Calculated properties

We ran DD-r2SCANH with spin-orbit coupling on Cu2GaAlS4 (I-4) and found that its computed energy gap is 2.8 eV. When Tl3Cu3Ta2S8 (C2) is calculated with a fit to the RPA's screening (on r2SCAN's bands), the screening parameter μ is 1.22 Å⁻¹.